{"formula": "gaseous OsF⁺", "case": "quintet, cation of: osmium monofluoride", "xc": "ωB97X-D3(BJ)", "Os–F separation [Å]": 1.798}